At the r2SCAN+rVV10//rev-vdW-DF2 level, Ni(CH2CHCH2)Cp adsorbed on Al/Ni-terminated NiAl(110) precovered with 2.1 CH2CHCH2 per nm² (simulation cell of 0.94 nm² in the surface plane) (remark: the same calculation in rev-vdW-DF2 missed its lab check on clean surfaces) shows a formation energy (against Ni(CH2CHCH2)Cp(g)) of -0.78 eV and a coverage-induced change in adsorption energy from the clean surface (positive if weaker) of -0.11 eV.
According to DFT (r2SCAN), interstitial F in amorphous In-Ga-Zn oxide (In:Ga:Zn = 1:2:1) (at a site where it rests at charge -1 as a fluoride ion, with F bonded to Zn at 2.05 Å, Zn at 2.14 Å, In at 2.38 Å, Fermi level at the conduction band minimum, against ½F2) (remark: a learned potential made the glass; not checked against measurements; one site in one model) has an E_f (q = -1) of -3.23 eV.
According to hybrid DFT (HSE06), a Si vacancy near the interface of SiO2 on Si(001) under 1.5% biaxial tension (on the Si side, 7.6 Å from interface 1, site with 4 Si nearest neighbors, Fermi level at the Si valence band maximum, Si reservoir) (remark: one site in one model; not checked against measurements) has an E_f (q = +2) of 4.37 eV, an E_f (q = +1) of 4.02 eV, an E_f (q = 0) of 4.11 eV and an E_f (q = -1) of 4.66 eV.
At the HSE06 (relaxed in HSE06) level, amorphous indium gallium zinc oxide (In:Ga:Zn = 2:1:1 in atomic ratio) with interstitial chlorine (vs. ½Cl2, Fermi level set to the CB edge, relaxed site structure for q = -1: twofold-coordinated chloride, r(Cl–Zn) = 2.33 Å and 2.60 Å) (remark: a learned potential made the glass; not checked against measurements; one site in one model) shows an E_f (q = -1) of -1.18 eV.
At the HISS level, Cl_O in low-density a-InGaZnO4 (5.24 g/cm³) (O site with Ga, Zn and In neighbors at 1.82, 1.90 and 2.11 Å in the pristine host, Fermi level at the CBM, relative to ½Cl2 and ½O2) (remark: a learned potential made the glass; not checked against measurements; one site in one model; the ion has left its site, so it's more like an interstitial near a neutral vacancy) shows an E_f (q = -1) of 2.12 eV.
At the RPBE//rev-vdW-DF2 level, CHCHO on the (211) surface of rhodium (remark: the same calculation in rev-vdW-DF2 missed its lab check) shows a formation energy w.r.t. CH4(g) + H2O(g) + H2(g) of 2.90 eV.
At the rev-vdW-DF2 level, the Ru adatom on O/Ru(0001) at a precoverage of 9.8 O per nm² (simulation cell of 1.02 nm² in the surface plane) (remark: this method missed its lab check on clean surfaces; the layer rearranges into a higher form than its reference, and a lower one may exist) shows a formation energy referenced to solid Ru of 2.04 eV and a coverage-induced change in adsorption energy from the clean surface (positive if weaker) of 0.70 eV.
According to hybrid DFT (HSE06), an O vacancy holding one H in amorphous In-Ga oxide (In:Ga = 3:1) (mean over 10 sites with 3 In + 1 Ga around the site, Fermi level at the conduction band minimum, against ½O2 and ½H2) (remark: a learned potential made the glass; not checked against measurements) has an E_f (q = +1) of 3.07 eV.
At the DFT (r2SCAN) level, fluorine incorporated in place of oxygen in an amorphous oxide of In, Ga and Zn in the atomic ratio 1:3:6 (EF = EC, relative to ½F2 and ½O2, O site with Zn neighbors at 1.93, 1.98, 2.00 and 2.11 Å in the pristine host) (remark: a learned potential made the glass; not checked against measurements; one site in one model; in a larger cell the conduction band may take its electrons) shows an E_f (q = -1) of 0.69 eV.
According to r2SCAN+rVV10//rev-vdW-DF2, CH2CHCC(ads) on β-Mo2N(001) (Mo/N-term.) (remark: the same calculation in rev-vdW-DF2 missed its lab check; the program warned about an electronic state) has an E_f (vs. CH4(g), H2(g)) of 4.11 eV.
At the HISS level, interstitial molecular O2 in amorphous indium zinc oxide (In:Zn = 1:3) (EF at CBM, vs. O2(g), site bordering a void, molecular O2 with S = 1 for q = 0, one O without metal bonds, the other with O–Zn bond length 2.27 Å) (remark: a learned potential made the glass; not checked against measurements, and a related check on crystals missed; without dispersion; one site in one model; includes a lasting rearrangement of the glass) shows an E_f (q = -2) of -0.83 eV.
According to r2SCAN+rVV10//rev-vdW-DF2, CH2CHCH on the (111) surface of iridium (remark: the same calculation in rev-vdW-DF2 missed its lab check) has an E_f (vs. CH4(g), H2(g)) of 2.11 eV.
According to hybrid DFT (HSE06), interstitial-type O defect near the boundary of non-crystalline Al2O3 on non-crystalline InGaZn4O7 (0.6 Å into the amorphous InGaZn4O7 from interface 2, bonded to 1 In + 1 O + 1 Zn at charge 0, bonded to 1 Al + 2 In + 1 Zn at charge -2, Fermi level at the VBM of amorphous InGaZn4O7, against O2 molecules) (remark: one site in one model; not checked against measurements) has an E_f (q = 0) of 0.67 eV.
At the r2SCAN+rVV10//rev-vdW-DF2 level, SiCl2OC(CH3)(CHC(CH3)(O)) adsorbed on the silicon-terminated (011) surface of IrSi (indexed with b < a < c) (remark: the same calculation in rev-vdW-DF2 missed its lab check; some starts fell apart, so it may be short-lived) shows a ΔEf (references: CH4(g), H2O(g), SiH4(g), HCl(g), H2(g)) of 0.59 eV.
At the r2SCAN+rVV10//rev-vdW-DF2 level, SiCl2CH2CHCH2 on the Si-terminated (111) surface of NiSi2 (remark: the same calculation in rev-vdW-DF2 missed its lab check) shows a formation energy (gas-phase reference states: CH4, SiH4, HCl, H2) of -0.20 eV.
According to hybrid DFT (HSE06), amorphous Ga2O3 with one O atom replaced by F (in place of an O atom that had three Ga neighbors at 1.85, 1.85 and 1.96 Å, Fermi level at the bottom of the conduction band, with 1/2 F2 and 1/2 O2 as references) (remark: a learned potential made the glass; not checked against measurements; one site in one model; the ion has left its site, so it's more like an interstitial near a neutral vacancy) has an E_f (q = -1) of -0.49 eV.